We ran PET-OMat-S (machine-learned potential) on a two-dimensional (2D) nanosheet of WTi2Se3Te3 (remark: doubtful: the cell and its end members may not have kept one structure) and found that its mixing enthalpy ΔH_mix with respect to TiSeTe and WSeTe in the same 2D structure is 47.27 meV per atom.

We ran PBEsol on a two-dimensional (2D) nanosheet of W2TiSe3Te3 (remark: doubtful: the cell and its end members may not have kept one structure) and found that its mixing enthalpy ΔH_mix with respect to TiSeTe and WSeTe in the same 2D structure is 65.10 meV per atom.